Calculated properties

ScZr₄ in No. 12, neutral Hᵢ, 30-atom simulation cell, Sc-rich chemical potentials; MACE-MPA-0 (machine-learned potential); formation energy: -0.74 eV
ZrPd₁₄Sn in No. 123, neutral Va(Pd) (site 1 of 5), 32 atoms per supercell, pure elements as reference; r2SCAN; formation energy: 1.58 eV
K₂PdF₄ in No. 123, neutral Va(Pd), 28 atoms per supercell, pure elements as reference; LDA (remark: doubtful: it includes the strain energy of another functional's geometry); formation energy: 4.00 eV
ordered Sn₀.₁₈₇₅Ge₀.₇₅Si₀.₀₆₂₅ in No. 156, neutral Va(Sn) (site 3 of 3), 48 atoms per supercell, pure elements as reference; PBEsol; formation energy: 1.66 eV
Ni₄CuIn in No. 216, neutral Va(In), 24 atoms per supercell, pure elements as reference; SevenNet-0 (machine-learned potential) (remark: not the ground state); formation energy: 2.58 eV
ordered Mg₀.₅Cd₀.₅S in No. 26, neutral Mg(Cd), 32 atoms per supercell, pure elements as reference; HSE06; formation energy: -1.57 eV
TaRuGe in No. 187, neutral Va(Ru), 36 atoms per supercell, pure elements as reference; r2SCAN; formation energy: 2.40 eV
NaBi2TaO6 in R3, neutral O vacancy (2-fold site), 40-atom cell, from the pure elements; r2SCAN; formation energy: 5.00 eV
SrSnP₂O₈ in No. 147, neutral Cuᵢ, 36 atoms per supercell, pure elements as reference; r2SCAN; formation energy: 3.59 eV
SrMg2In9 in P4/mmm, neutral Sr-on-In antisite (site 3 of 4), 24-atom cell, from the pure elements; LDA (remark: doubtful: it includes the strain energy of another functional's geometry); formation energy: -0.87 eV
Hf₄IrCo₃ in No. 166, neutral Va(Co) (site 1 of 2), 32 atoms per supercell, pure elements as reference; PBEsol; formation energy: 1.08 eV
Ti₄GeSb₇ in No. 6, neutral Va(Ti) (site 3 of 4), 24 atoms per supercell, pure elements as reference; r2SCAN; formation energy: 2.09 eV